First-principles data

crystal	system	theory	remark	result
Mo(110) (clean surface)	MoO2Cl2 adsorbed on a full inhibitor layer of trimethylamine (bound by NMe3 → C3H8N* + ½ H2; 3.3 per nm²), 1.54 nm² cell, gas at 10 Pa	transition-state theory on r²SCAN+rVV10	not checked against measurements; with estimated vibrations	log10 of the equilibrium fractional coverage by the intact molecule, ignoring reactions (400 °C) 0.0
amorphous Si₃N₄ surface with 4.3 NH₂ nm⁻² and 4.3 NH nm⁻²	tricarbonyl(trimethylenemethane)ruthenium adsorbed on a full inhibitor layer of 2,2,6,6-tetramethyl-3,5-heptanedione (enol) (bound by Hthd + NH2* → C11H19O2* + NH3; 1.7 per nm²), 1.16 nm² cell, gas at 10 Pa	transition-state theory on optB88-vdW//r²SCAN+rVV10	not checked against measurements; one patch of a glass that a learned potential made; the slab has a lower form; with estimated vibrations	log10 of the equilibrium fractional coverage by the intact molecule, ignoring reactions (250 °C) -7.9